| formula | symmetry | functional | E_f [eV per atom] |
|---|---|---|---|
| Ca9Al4 intermetallic | No. 87 | r2SCAN meta-GGA | -0.2 |
| MgTa4Pt5 intermetallic | No. 123 | r2SCAN meta-GGA | -0.7 |
| rubidium chromium neptunium sulfide (Rb2Cr2NpS6) | No. 12 | r2SCAN meta-GGA | -1.5 |
| RuRhZnGe | F-43m | r2SCAN meta-GGA | -0.4 |
| Sc2MgPt4Zn | R-3m | r2SCAN meta-GGA | -1.1 |
| copper magnesium chromium oxide (Cu3MgCr4O12) | No. 204 | r²SCAN+U | -1.7 |
| Nb2Mn3Ge | R-3m | r2SCAN meta-GGA | -0.2 |
| barium rhodium phosphide (BaRh2P4) | No. 139 | r2SCAN meta-GGA | -0.9 |
| Ba2InSbAs | No. 11 | r²SCAN+rVV10 | -1.0 |
| AcCoPH | P4/nmm | r2SCAN meta-GGA | -0.9 |
| NiPdSn4 intermetallic | No. 123 | r2SCAN meta-GGA | -0.2 |
| potassium copper scandium fluoride (KCuScF6) | No. 5 | r2SCAN meta-GGA | -3.2 |
| NaCd4SbP2 | No. 166 | r²SCAN+rVV10 | -0.2 |
| Mg3Ti3In2 intermetallic | No. 6 | r2SCAN meta-GGA | -0.1 |
| Ba3CrSb2O9 | No. 164 | r²SCAN+U | -2.5 |
| Co3Ga4 | R-3m | r2SCAN meta-GGA | -0.2 |
| CaMg3Ir intermetallic | No. 11 | r2SCAN meta-GGA | -0.2 |
| Sr2Pd3AsP2 | No. 71 | r2SCAN meta-GGA | -1.0 |
| Mg5RhCu4 intermetallic | No. 123 | r2SCAN meta-GGA | -0.2 |
| indium titanium sulfide (InTi3S6) | No. 148 | r2SCAN meta-GGA | -1.4 |
| Hf3Ru2Au intermetallic | No. 123 | r2SCAN meta-GGA | -0.7 |
| MgNi2SbO6 | No. 146 | r²SCAN+U | -1.7 |
| calcium gold phosphide (Ca3Au4P2) | No. 12 | r2SCAN meta-GGA | -0.9 |
| RhPtAu2 intermetallic | No. 99 | r2SCAN meta-GGA | 0.0 |